Simulation summary

When TiNi2Pt (space group P4/mmm) (+3% biaxial strain in the (001) plane) is calculated with N12-SX (remark: doubtful: the average over energy may be far from the value at the Fermi level itself, and can even change the other way), the electronic DOS in a window of about ±0.2 eV centered on the Fermi energy is 0.273 states/eV per atom.